1. C17H15NO4 (space group P1), at 4.5 GPa: HSE06+D3 maximum first-shell O–neighbour separation r_max 1.229 Å, volume change -17.17 %
2. AgAlO2 (space group Pna21), -1% biaxial strain in the (001) plane: r²SCAN maximum first-shell O–neighbour separation r_max 1.759 Å, strain perpendicular to the (001) plane 1.005 %
3. CaIrO3-type MgGeO₃, P = 8 GPa: HSE maximum first-shell O–neighbour separation r_max 2.012 Å, volume change -3.771 %
4. CuBa₂O₃ (space group Immm), (001) in-plane biaxial strain of +3.6%: r²SCAN maximum first-shell O–neighbour separation r_max 2.132 Å, strain perpendicular to the (001) plane -2.481 %
5. C17H13F3O5S (space group P-1): rVV10 maximum first-shell O–neighbour separation r_max 1.612 Å
6. alpha-O (space group C2/m), at 4.5 GPa: HSE06+D3 maximum first-shell O–neighbour separation r_max 1.207 Å, volume change -29.69 %
7. S₂As₂O₉ (space group P2₁/c), P = 2 GPa: r2SCAN+D3(BJ) maximum first-shell O–neighbour separation r_max 1.758 Å, volume change -7.654 %
8. AgS₂TaO₇ (space group Cmcm): r2SCAN+D3(BJ) maximum first-shell O–neighbour separation r_max 1.930 Å